Calculated properties

r2SCAN+D3(BJ) predicts that LaH2Br (space group R-3m) (on the lattice of LaH2I) has an average distance from each atom to its closest neighbor of 2.549 Å and a Br-site bond length averaged over the 7 nearest neighbours of 3.136 Å.
DFT-r2SCAN predicts that Co3ScZr2 (space group No. 71) (using the Zr2ScRh3 cell parameters) has an average distance from each atom to its closest neighbor of 2.709 Å and an average distance from the Co site to its first coordination shell of 2.924 Å.
DFT-r2SCAN gives Ge2IrRhSr (space group No. 119) ((110) biaxial strain, ε_∥ = +1.5%, ε_⊥ = 0) an average distance from each atom to its closest neighbor of 2.635 Å, a distance from strontium to the closest atom in its first coordination shell of 3.319 Å and a longest Sr–X distance (X = first-shell neighbor) of 3.470 Å.
rVV10 predicts that scandium oxyiodide (ScOI) (space group No. 13) (using the FeOI cell parameters) has an average distance from each atom to its closest neighbor of 2.297 Å and a Sc-site bond length averaged over the 4 nearest neighbours of 2.094 Å.
DFT-HSE06 predicts that BaSr3O8 (space group Fmmm) (-3% uniaxial strain along [001], other dimensions held) has an average distance from each atom to its closest neighbor of 1.830 Å, a distance from strontium to the closest atom in its first coordination shell of 2.491 Å and a longest Sr–X distance (X = first-shell neighbor) of 2.611 Å.
DFT-PBEsol gives Co2CuSn2 (space group No. 51) ((100) biaxial strain, ε_∥ = +1.6%, ε_⊥ = 0) an average distance from each atom to its closest neighbor of 2.556 Å, a distance from tin to the closest atom in its first coordination shell of 2.539 Å and a longest Sn–X distance (X = first-shell neighbor) of 2.815 Å.
DFT-r2SCAN predicts that Ta5Cr4Mo (space group P4/mmm) (on the lattice of Ta5W4Mo) has an average distance from each atom to its closest neighbor of 2.784 Å and a Cr-site bond length averaged over the 8 nearest neighbours of 2.779 Å.
DFT-HSE06 gives strontium trisulfide (SrS3) (space group No. 41) ((001) biaxial strain, ε_∥ = +2.4%, ε_⊥ = 0) an average distance from each atom to its closest neighbor of 2.309 Å, a distance from strontium to the closest atom in its first coordination shell of 3.055 Å and a longest Sr–X distance (X = first-shell neighbor) of 3.588 Å.
DFT-r2SCAN predicts that Rh7Sn3 (space group No. 12) ([010] axis strained by +3%, remaining dimensions unchanged) has an average distance from each atom to its closest neighbor of 2.711 Å, a distance from tin to the closest atom in its first coordination shell of 2.636 Å and a longest Sn–X distance (X = first-shell neighbor) of 3.277 Å.
DFT-r2SCAN gives Sc2Hg3Sb4 (space group P-43m) (+3.6% uniaxial strain along [110], other dimensions held) an average distance from each atom to its closest neighbor of 2.882 Å, a distance from scandium to the closest atom in its first coordination shell of 2.884 Å and a longest Sc–X distance (X = first-shell neighbor) of 2.904 Å.
DFT-r2SCAN gives Ag5Sc (space group No. 12) ((010) biaxial strain, ε_∥ = +2%, ε_⊥ = 0) an average distance from each atom to its closest neighbor of 2.930 Å, a distance from silver to the closest atom in its first coordination shell of 2.918 Å and a longest Ag–X distance (X = first-shell neighbor) of 3.091 Å.
DFT-r2SCAN predicts that SnSe (space group Pm-3m) (on the lattice of PbSe) has an average distance from each atom to its closest neighbor of 3.263 Å and a Sn-site bond length averaged over the 8 nearest neighbours of 3.263 Å.
DFT-PBEsol predicts that MoO3 (space group P-421m) (remark: doubtful) has an average distance from each atom to its closest neighbor of 1.758 Å.
DFT-r2SCAN gives scheelite-type strontium tungstate (shear strain of +3% between the [001] and [100] directions) an average distance from each atom to its closest neighbor of 1.921 Å, a distance from strontium to the closest atom in its first coordination shell of 2.547 Å and a longest Sr–X distance (X = first-shell neighbor) of 2.647 Å.
DFT-r2SCAN predicts that Nb2Os (space group No. 164) (using the V2Os cell parameters) has an average distance from each atom to its closest neighbor of 2.551 Å and a Nb-site bond length averaged over the 14 nearest neighbours of 2.768 Å.
DFT-r2SCAN predicts that Sn7S6Se (space group R-3) (on the lattice of Pb7S6Se) has an average distance from each atom to its closest neighbor of 2.729 Å and a Sn-site bond length averaged over the 6 nearest neighbours of 3.010 Å.
DFT-PBEsol predicts that FSeSm (space group No. 129) (using the SmSF cell parameters) has an average distance from each atom to its closest neighbor of 2.575 Å and a Se-site bond length averaged over the 13 nearest neighbours of 3.102 Å.
rev-vdW-DF2 gives Ge3O8Sn5 (space group No. 99) ((001) biaxial strain, ε_∥ = +2.4%, ε_⊥ = 0) an average distance from each atom to its closest neighbor of 2.192 Å, a distance from tin to the closest atom in its first coordination shell of 2.245 Å and a longest Sn–X distance (X = first-shell neighbor) of 2.253 Å.
r2SCAN+D3(BJ) predicts that C4H10Se (space group No. 1) ((010) biaxial strain, ε_∥ = +1.5%, ε_⊥ = 0) has an average distance from each atom to its closest neighbor of 1.143 Å, a distance from carbon to the closest atom in its first coordination shell of 1.090 Å and a longest C–X distance (X = first-shell neighbor) of 1.095 Å.
DFT-PBEsol predicts that AuNi (space group No. 166) (using the PtAu cell parameters) has an average distance from each atom to its closest neighbor of 2.808 Å and a Ni-site bond length averaged over the 12 nearest neighbours of 2.824 Å.
DFT-HSE06 predicts that CaSc2SiO6 (space group Cc) (on the lattice of CaAl2SiO6) has an average distance from each atom to its closest neighbor of 1.821 Å and an average distance from the Sc site to its first coordination shell of 1.991 Å.
HSE06+D3 gives C16H24Cl2N2O4 (space group No. 2) ((001) biaxial strain, ε_∥ = +2%, ε_⊥ = 0) an average distance from each atom to its closest neighbor of 1.150 Å, a distance from oxygen to the closest atom in its first coordination shell of 1.242 Å and a longest O–X distance (X = first-shell neighbor) of 1.255 Å.
DFT-r2SCAN gives Mn8VW3 (space group No. 156) ((0001) biaxial strain, ε_∥ = +2.4%, ε_⊥ = 0) an average distance from each atom to its closest neighbor of 2.454 Å, a distance from manganese to the closest atom in its first coordination shell of 2.281 Å and a longest Mn–X distance (X = first-shell neighbor) of 2.790 Å.
DFT-PBEsol gives As2Cr3O2Pb2 (space group No. 119) ((001) biaxial strain, ε_∥ = -3%, ε_⊥ = 0) an average distance from each atom to its closest neighbor of 2.292 Å, a distance from lead to the closest atom in its first coordination shell of 2.595 Å and a longest Pb–X distance (X = first-shell neighbor) of 2.751 Å.
DFT-r2SCAN gives C2Hf3ScSe2 (space group No. 156) (using the ScHf3C2S2 cell parameters) an average distance from each atom to its closest neighbor of 2.374 Å and a Se-site bond length averaged over the 6 nearest neighbours of 2.685 Å.
DFT-PBEsol predicts that LaMn2Si2N (space group Cmmm) (+1% uniaxial strain along [100], other dimensions held) has an average distance from each atom to its closest neighbor of 2.245 Å, a distance from nitrogen to the closest atom in its first coordination shell of 1.985 Å and a longest N–X distance (X = first-shell neighbor) of 1.985 Å.
DFT-r2SCAN predicts that Ag8BiCa2Sb (space group No. 115) (shear strain of +2.25% between the [100] and [001] directions) has an average distance from each atom to its closest neighbor of 2.953 Å, a distance from bismuth to the closest atom in its first coordination shell of 3.290 Å and a longest Bi–X distance (X = first-shell neighbor) of 3.516 Å.
DFT-HSE06 gives Au2PRbSe4 (space group No. 23) ((001) biaxial strain, ε_∥ = +2.25%, ε_⊥ = 0) an average distance from each atom to its closest neighbor of 2.472 Å and a distance from selenium to the closest atom in its first coordination shell of 2.240 Å.
DFT-r2SCAN predicts that CoSiV (space group No. 62) ((010) biaxial strain, ε_∥ = +3%, ε_⊥ = 0) has an average distance from each atom to its closest neighbor of 2.354 Å, a distance from silicon to the closest atom in its first coordination shell of 2.259 Å and a longest Si–X distance (X = first-shell neighbor) of 2.573 Å.
DFT-HSE06 gives Al4GaN8Sc3 (space group No. 8) ((010) biaxial strain, ε_∥ = +2%, ε_⊥ = 0) an average distance from each atom to its closest neighbor of 1.955 Å, a distance from gallium to the closest atom in its first coordination shell of 1.941 Å and a longest Ga–X distance (X = first-shell neighbor) of 2.062 Å.
DFT-r2SCAN gives Al3Co2Cu (space group No. 139) (shear strain of +6.75% between the [100] and [001] directions) an average distance from each atom to its closest neighbor of 2.390 Å, a distance from aluminum to the closest atom in its first coordination shell of 2.367 Å and a longest Al–X distance (X = first-shell neighbor) of 2.976 Å.
DFT-PBEsol predicts that a free-standing 2D crystal of NbPtSe2Te2 has an average distance from each atom to its closest neighbor of 2.586 Å, a thickness between the outermost atoms of 3.697 Å, an a-axis lattice constant of 3.625 Å, a lattice parameter b of 6.129 Å and a Nb-site bond length averaged over the 8 nearest neighbours of 2.770 Å.